Calculated properties

Within harmonic transition-state theory on r2SCAN+rVV10//rev-vdW-DF2, the NbF5 + SiI3 → NbF4 + SiFI3 reaction with all species adsorbed on Si-terminated NbSi2(10-12) (remark: the same calculation in rev-vdW-DF2 missed its lab check on barriers; further bonds break past the saddle) is found to have a log10 of the forward rate constant in s⁻¹ (200 °C, per site at unit coverages) of 8.2, a log10 of the forward rate constant in s⁻¹ (300 °C, per site at unit coverages) of 8.8, a log10 of the forward rate constant in s⁻¹ (400 °C, per site at unit coverages) of 9.2 and a log10 of the backward rate constant in s⁻¹ (300 °C, per site at unit coverages) of 10.3.
the reaction of adsorbed N(CH3)2 with adsorbed H2O to form adsorbed HN(CH3)2 and OH on Mo(321) was studied in harmonic transition-state theory on optB88-vdW//rev-vdW-DF2 (remark: the same calculation in rev-vdW-DF2 missed its lab check on barriers), where its log10 of the forward rate constant in s⁻¹ (200 °C, per site at unit coverages) equals 6.6, its log10 of the forward rate constant in s⁻¹ (300 °C, per site at unit coverages) equals 7.5, its log10 of the forward rate constant in s⁻¹ (400 °C, per site at unit coverages) equals 8.2 and its log10 of the backward rate constant in s⁻¹ (300 °C, per site at unit coverages) equals 3.4.
Within harmonic transition-state theory on rev-vdW-DF2, CH3C(CH2)CH3* → CH3C(CH2)CH2* + H* on Al/Sc-terminated Al3Sc(111) (remark: this method missed its lab check on barriers) is found to have a log10 of the forward rate constant in s⁻¹ (200 °C) of 7.9, a log10 of the forward rate constant in s⁻¹ (300 °C) of 8.6, a log10 of the forward rate constant in s⁻¹ (400 °C) of 9.0, a log10 of the backward rate constant in s⁻¹ (300 °C, per site at unit coverages) of 6.9 and a log10 of the reaction probability per collision from the gas (300 °C) of -2.3.
the conversion of adsorbed CHCHCHCHCHO and adsorbed oxygen into adsorbed CHCHCCHCHO and adsorbed OH on Cu(111) was studied in harmonic transition-state theory on optB88-vdW//rev-vdW-DF2 (remark: the same calculation in rev-vdW-DF2 missed its lab check on barriers), where its log10 of the forward rate constant in s⁻¹ (200 °C, per site at unit coverages) equals 5.5, its log10 of the forward rate constant in s⁻¹ (300 °C, per site at unit coverages) equals 6.9, its log10 of the forward rate constant in s⁻¹ (400 °C, per site at unit coverages) equals 7.8 and its log10 of the backward rate constant in s⁻¹ (300 °C, per site at unit coverages) equals 5.6.
Within harmonic transition-state theory on r2SCAN+rVV10//rev-vdW-DF2, CHNH(ads) → HCN(ads) + H(ads) on the Ir(111) surface (remark: the same calculation in rev-vdW-DF2 missed its lab check on barriers) is found to have a log10 of the forward rate constant in s⁻¹ (200 °C) of 0.2, a log10 of the forward rate constant in s⁻¹ (300 °C) of 2.5, a log10 of the forward rate constant in s⁻¹ (400 °C) of 4.1 and a log10 of the backward rate constant in s⁻¹ (300 °C, per site at unit coverages) of 4.6.
COH* → OH* + C* on the Si-terminated (011) surface of MnP-type RhSi (b < a < c) was studied in harmonic transition-state theory on RPBE//rev-vdW-DF2, where its log10 of the forward rate constant in s⁻¹ (200 °C) equals 2.3, its log10 of the forward rate constant in s⁻¹ (300 °C) equals 4.1, its log10 of the forward rate constant in s⁻¹ (400 °C) equals 5.4 and its log10 of the backward rate constant in s⁻¹ (300 °C, per site at unit coverages) equals -4.8.
Within harmonic transition-state theory on RPBE//rev-vdW-DF2, the reaction Ru(C2H5)Cp(CO)2* → RuCp(CO)2* + C2H5* on Ru(0001) precovered with 3.1 C2H5 per nm² (1.59 nm² cell) (remark: the barrier may be too high, as the path starts above the reactants' lowest state; may be too fast, as any rise to the separated fragments isn't counted; the reactant is unbound in this method, so this means little) is found to have a log10 of the forward rate constant in s⁻¹ (200 °C) of 4.5, a log10 of the forward rate constant in s⁻¹ (300 °C) of 6.1 and a log10 of the forward rate constant in s⁻¹ (400 °C) of 7.2.
the reaction Ti(N(CH3)2)2Cl2* + Al(C2H5)2* → Ti(N(CH3)2)2Cl* + Al(C2H5)2Cl* on Al-terminated Al3Ti(110) was studied in harmonic transition-state theory on RPBE//rev-vdW-DF2, where its log10 of the forward rate constant in s⁻¹ (200 °C, per site at unit coverages) equals 4.5, its log10 of the forward rate constant in s⁻¹ (300 °C, per site at unit coverages) equals 5.9, its log10 of the forward rate constant in s⁻¹ (400 °C, per site at unit coverages) equals 6.8 and its log10 of the backward rate constant in s⁻¹ (300 °C, per site at unit coverages) equals 3.6.
Within harmonic transition-state theory on optB88-vdW//rev-vdW-DF2, the reaction Ni(EtCp)2* + H* → Ni(EtCp)* + EtCpH* on Ni/Si-terminated NiSi(111) (EtCpH: 1-ethylcyclopentadiene) (remark: the same calculation in rev-vdW-DF2 missed its lab check on barriers; the path may rise further; only an estimate, as no saddle converged) is found to have a log10 of the forward rate constant in s⁻¹ (200 °C, per site at unit coverages) of -5.8, a log10 of the forward rate constant in s⁻¹ (300 °C, per site at unit coverages) of -2.4, a log10 of the forward rate constant in s⁻¹ (400 °C, per site at unit coverages) of -0.1 and a log10 of the backward rate constant in s⁻¹ (300 °C, per site at unit coverages) of -20.3.
AlH2* → AlH* + H* on Al/Rh-terminated RhAl(110) was studied in harmonic transition-state theory on RPBE//rev-vdW-DF2, where its log10 of the forward rate constant in s⁻¹ (200 °C) equals 13.0, its log10 of the forward rate constant in s⁻¹ (300 °C) equals 13.0, its log10 of the forward rate constant in s⁻¹ (400 °C) equals 13.1 and its log10 of the backward rate constant in s⁻¹ (300 °C, per site at unit coverages) equals 12.7.
Within harmonic transition-state theory on RPBE//rev-vdW-DF2, TaCl* dissociation to Ta* and Cl* on the Si-terminated TaSi2(10-12) surface is found to have a log10 of the forward rate constant in s⁻¹ (200 °C) of -7.0, a log10 of the forward rate constant in s⁻¹ (300 °C) of -3.6, a log10 of the forward rate constant in s⁻¹ (400 °C) of -1.3 and a log10 of the backward rate constant in s⁻¹ (300 °C, per site at unit coverages) of 9.8.
Within harmonic transition-state theory on r2SCAN+rVV10//rev-vdW-DF2, CH3NC(CH3)NCH2* dissociation to CH3NC(CH3)NCH* + H* over the Ru/Si-terminated CsCl-type RuSi(110) slab (remark: the same calculation in rev-vdW-DF2 missed its lab check on barriers) is found to have a log10 of the forward rate constant in s⁻¹ (200 °C) of 7.1, a log10 of the forward rate constant in s⁻¹ (300 °C) of 8.2, a log10 of the forward rate constant in s⁻¹ (400 °C) of 8.9, a log10 of the backward rate constant in s⁻¹ (300 °C, per site at unit coverages) of 9.8 and a log10 of the reaction probability per collision from the gas (300 °C) of 0.0.
Within harmonic transition-state theory on rev-vdW-DF2, the reaction CH3N(C)CH2CNCH3* → CH3N(C)CH2CNCH2* + H* on Co(0001) (remark: this method missed its lab check on barriers) is found to have a log10 of the forward rate constant in s⁻¹ (200 °C) of 3.0, a log10 of the forward rate constant in s⁻¹ (300 °C) of 4.7, a log10 of the forward rate constant in s⁻¹ (400 °C) of 5.8 and a log10 of the backward rate constant in s⁻¹ (300 °C, per site at unit coverages) of 7.9.
CHNH(ads) → CNH(ads) + H(ads) on the W(110) surface was studied in harmonic transition-state theory on r2SCAN+rVV10//rev-vdW-DF2 (remark: the same calculation in rev-vdW-DF2 missed its lab check on barriers), where its log10 of the forward rate constant in s⁻¹ (200 °C) equals 0.6, its log10 of the forward rate constant in s⁻¹ (300 °C) equals 2.8, its log10 of the forward rate constant in s⁻¹ (400 °C) equals 4.3 and its log10 of the backward rate constant in s⁻¹ (300 °C, per site at unit coverages) equals 0.9.
the reaction Ti(CH3CH(CH3)O)2* → Ti(CH3CH(CH3)O)(CH3C(CH3)O)* + H* on Si-terminated C49-TiSi2(021) (axes a < c < b) was studied in harmonic transition-state theory on rev-vdW-DF2 (remark: this method missed its lab check on barriers; the surface itself rearranges; the barrier may be too low, as DFT didn't follow the whole path; the saddle is mainly another motion than the bond's breaking), where its log10 of the forward rate constant in s⁻¹ (200 °C) equals 1.5, its log10 of the forward rate constant in s⁻¹ (300 °C) equals 3.4, its log10 of the forward rate constant in s⁻¹ (400 °C) equals 4.8 and its log10 of the backward rate constant in s⁻¹ (300 °C, per site at unit coverages) equals -0.2.
the splitting of Mo(CO)5* into Mo(CO)4* and CO* on the Mo3Si(110) surface with silicon as the outermost layer was studied in harmonic transition-state theory on optB88-vdW//rev-vdW-DF2 (remark: the same calculation in rev-vdW-DF2 missed its lab check on barriers; a bond is so stretched that an adsorbate may be little more than its pieces; the saddle is mainly another motion than the bond's breaking), where its log10 of the forward rate constant in s⁻¹ (200 °C) equals 10.5, its log10 of the forward rate constant in s⁻¹ (300 °C) equals 10.9 and its log10 of the forward rate constant in s⁻¹ (400 °C) equals 11.2.